Q: What does DD-RSH-CAM give for C on Al's site in α-AlF3 [R-3c]?
A: The shortest C–F bond length, q = +1 is 1.27 Å, the displacement of C from the lattice site in charge state +1 is 0.64 Å, the shortest C–F bond length, q = 0 is 1.30 Å, the displacement of C from the lattice site in charge state 0 is 0.58 Å, the shortest C–F bond length, q = -1 is 1.40 Å and the displacement of C from the lattice site in charge state -1 is 1.77 Å.

Q: What does DD-RSH-CAM give for an interstitial C atom (C_{i}) in fluorite calcium difluoride?
A: The shortest C–F bond length, q = +2 is 1.39 Å, the shortest C–F bond length, q = +1 is 1.42 Å, the shortest C–F bond length, q = 0 is 1.36 Å, the shortest C–F bond length, q = -1 is 1.52 Å, the shortest C–Ca bond length, q = -2 is 2.27 Å and the shortest C–Ca bond length, q = -3 is 2.14 Å.